Simulation summary

1. aluminium nitride, point defect As_N, charge +2, spin 1, about Cs symmetry, nucleus: As with 4 Al at 2.31 to 2.49 Å, part of the defect and with the most spin: DFT-HSE06 (remark: the isotropic part lacks core polarization; in a test radical the isotropic part was over 25% off the all-electron value) ⁷⁵As hyperfine principal component A_1 (ordered by increasing magnitude) 117 MHz, ⁷⁵As A-tensor principal value (second largest in magnitude) 117 MHz, ⁷⁵As A-tensor principal value A_3 (ordered by increasing magnitude) -199 MHz
2. diamond cubic Si (space group Fd-3m), interstitial As, charge 0, spin 1/2, about Cs symmetry, nucleus: As with 3 Si at 2.27 to 2.71 Å, part of the defect and with the most spin: DFT-HSE06 (remark: the isotropic part lacks core polarization; in a test radical the isotropic part was over 25% off the all-electron value) ⁷⁵As hyperfine principal component A_1 (ordered by increasing magnitude) -136 MHz, ⁷⁵As A-tensor principal value (second largest in magnitude) -141 MHz, ⁷⁵As A-tensor principal value A_3 (ordered by increasing magnitude) 311 MHz
3. zinc monoxide, point defect As_Zn, charge +2, spin 1/2, about C3v symmetry, nucleus: As with 4 O at 1.79 to 1.86 Å, part of the defect and with the most spin: DFT-HSE06 (remark: this charge is never the stable one; the isotropic part lacks core polarization; in a test radical the isotropic part was over 25% off the all-electron value) ⁷⁵As hyperfine principal component A_1 (ordered by increasing magnitude) 4876 MHz, ⁷⁵As A-tensor principal value (second largest in magnitude) 4876 MHz, ⁷⁵As A-tensor principal value A_3 (ordered by increasing magnitude) 4948 MHz
4. gallium monoarsenide, O_As-V_Ga complex, charge -1, spin 1/2, about Cs symmetry, nucleus: As with 4 Ga at 2.45 to 2.50 Å, 4.17 Å from the atom with the most spin, mean of 2 alike: DFT-HSE06 (remark: the isotropic part lacks core polarization; in a test radical the isotropic part was over 25% off the all-electron value) ⁷⁵As hyperfine principal component A_1 (ordered by increasing magnitude) 3.73 MHz, ⁷⁵As A-tensor principal value (second largest in magnitude) 4.72 MHz, ⁷⁵As A-tensor principal value A_3 (ordered by increasing magnitude) 51.0 MHz